At the r2SCAN level, ZrAl3-type Pd3In [I4/mmm] (+2% biaxial strain in the (100) plane) shows a unit-cell parameter c of 15.61 angstrom, a crystallographic density D_x of 11.12 g/cm^3, a ⟨d_NN⟩ of 2.784 angstrom, a shortest center-to-vertex distance in the In coordination polyhedron of 2.778 angstrom, a longest center-to-vertex distance in the In coordination polyhedron of 2.883 angstrom and a (100) out-of-plane strain of -2.538 %.

At the PBEsol level, Hg2 Mg1 O7 Zn4 [R3m] shows a heat of formation of -1.24 eV/atom.

According to TM, In4PAsSb2 [Cm] has a mean atomic volume of 30.5 Å³/atom.

According to LDA, Cu2ZnSiO4 [C2/m] (remark: doubtful) has a reciprocal of the direction-averaged inverse hole effective mass of 2.023 m_e.

At the r2SCAN level, Cs3 La3 S3 Se1 Te2 [Cm] shows a reciprocal of the direction-averaged inverse hole effective mass of 0.773 m_e.

According to PBEsol, In1 N3 W1 [P21/m] has a polycrystalline transverse sound velocity of 2.273 km/s and a Debye temperature derived from elastic moduli of 305.6 K.

According to HSE06, Ca3In2Al [Cmmm] has a DOS within ~0.2 eV of E_F of 0.342 states/eV per atom.

According to LDA, As1 Bi2 Nb2 Ta1 [Imm2] (remark: doubtful: it includes the strain energy of another functional's geometry) has a heat of formation of 0.05 eV/atom.